compound & space group & case & functional & remark & result \\
\hline
Ru$_{4}$RhAl$_{5}$(101) surface & P4/m, No. 83 & 10.8 Å thick film & hybrid DFT (HSE06) & doubtful: it includes the strain energy of another functional's geometry & specific surface energy 2.8 J m-2 \\
HgMoNi$_{2}$ & P4/mmm, No. 123 & - & PET-OMat-S (machine-learned potential) & - & bulk modulus K 164 GPa \\
ZrVTe4 & P2/m & sheet, 2 layers & DFT (LDA) & - & work function 5.1 eV \\
Sr$_{3}$RhN$_{3}$ & P6$_{3}$/m, No. 176 & neutral N vacancy (V$_{\mathrm{N}}$), periodic cell with 28 atoms & TM & - & electronic density of states near the Fermi level (within about 0.4 eV) 0.638 states/eV per atom \\
BaMgZn$_{2}$ & R-3m, No. 166 & - & PET-OMat-S (machine-learned potential) & - & formation enthalpy -0.1 eV/atom \\
K$_{2}$Sb$_{2}$SeTe$_{3}$ & P1, No. 1 & neutral Te-on-Se antisite (Te$_{\mathrm{Se}}$), periodic cell with 32 atoms & DFT (LDA) & - & calculated widest DOS gap near the Fermi level E$_{F}$ 0.550 eV; calculated gap between the highest occupied and lowest unoccupied levels 0.550 eV \\
TaNbP$_{2}$ & C2, No. 5 & Hf incorporated on the Ta sublattice (Hf$_{\mathrm{Ta}}$) (site 2 of 2), 1 of 9 replaced & DFT-PBEsol & - & energy of substitution -0.3 eV \\
Mg$_{2}$ZnHgF$_{4}$ & P2/m, No. 10 & - & DFT-PBEsol & - & electronic density of states near the Fermi level (within about 0.4 eV) 0.118 states/eV per atom; mixing energy relative to MgHgF$_{2}$ and MgZnF$_{2}$ in the R-3m structure -5.131 meV/atom \\
BaLa4 & I4/mmm & (101) surface, 11.0 Å film & hybrid DFT (HSE06) & - & calculated energy gap 0.0 eV \\
MnCuGa(11-20) surface & P-6m2, No. 187 & 4.1 Å thick film & DFT-PBEsol & - & electronic density of states near the Fermi level (within about 0.2 eV) 0.839 states/eV per atom; spin polarisation in the vicinity of the Fermi level -50.29 %; largest local spin magnetic moment μ$_{spin}$ 3.325 Bohr magnetons \\
ZrTaO$_{4}$(001) surface & P2$_{1}$/c, No. 14 & 10.5 Å thick film & hybrid DFT (HSE06) & doubtful: it includes the strain energy of another functional's geometry & specific surface energy 0.9 J m-2 \\
TaSn$_{4}$Se$_{10}$ & P-3m1, No. 164 & Bi incorporated on the Sn sublattice (Bi$_{\mathrm{Sn}}$) (site 2 of 2), 1 of 12 replaced & rVV10 & - & electronic density of states near the Fermi level (within about 0.4 eV) 0.339 states/eV per atom \\
Ca$_{4}$In$_{3}$ & R-3, No. 148 & neutral Ca vacancy (V$_{\mathrm{Ca}}$) (next to 8 Ca and 6 In), periodic cell with 28 atoms & hybrid DFT (HSE06) & - & electronic density of states near the Fermi level (within about 0.4 eV) 0.456 states/eV per atom \\
disilicon carbide(110) surface & I4$_{1}$/amd, No. 141 & 5.7 Å thick film & HSE03 & doubtful: it includes the strain energy of another functional's geometry & specific surface energy 2.3 J m-2 \\
SrIrBN & P4/nmm, No. 129 & O incorporated on the N sublattice (O$_{\mathrm{N}}$), 1 of 8 replaced & DFT-PBEsol & - & energy of substitution -3.9 eV \\
CaMgNiGe$_{2}$ & I-4m2, No. 119 & Sc incorporated on the Ca sublattice (Sc$_{\mathrm{Ca}}$), 1 of 5 replaced & hybrid DFT (HSE06) & - & energy of substitution -0.4 eV \\
Ti2TaGe6 & C222 & - & DFT-PBEsol & - & bulk modulus K 142 GPa \\
La$_{3}$GeN & P4/mbm, No. 127 & - & DFT-PBEsol & - & bulk modulus K 78 GPa \\
Sc$_{3}$GaO(10-10) surface & P6$_{3}$/mmc, No. 194 & 21.0 Å thick film & hybrid DFT (HSE06) & - & calculated energy gap 0.0 eV \\
Li$_{9}$BiSb$_{2}$(001) surface & Immm, No. 71 & 6.9 Å thick film & LAK & - & calculated direct gap E$_{g}$,dir 0.640 eV \\
Si2GeSn & Pmm2 & Bi substituting for Sn (next to 2 Ge and 2 Sn), 1 in 8 & DFT (r2SCAN) & - & energy of substitution 0.9 eV \\
HfZr$_{2}$S$_{6}$ & P-31m, No. 162 & 2D form, 2 ML & r²SCAN+D3(BJ) & - & EA 5.2 eV \\
rubidium hexatitanate & C2/m, No. 12 & neutral O vacancy (V$_{\mathrm{O}}$) (site 3 of 7), relative to the pure elements, supercell of 42 atoms & DFT (r2SCAN) & - & ΔE$_{f}$ 6.0 eV \\
BaSr$_{2}$Mg$_{2}$In$_{2}$(11-20) surface & R-3m, No. 166 & 10.4 Å thick film & AM05 & - & electronic density of states near the Fermi level (within about 0.2 eV) 0.608 states/eV per atom \\